Calculated properties

Crystal & Space group & Method & Volume [Å³ per atom] \\
\hline
HfSbV & I4/mmm, no. 139 & r2SCAN meta-GGA & 19 \\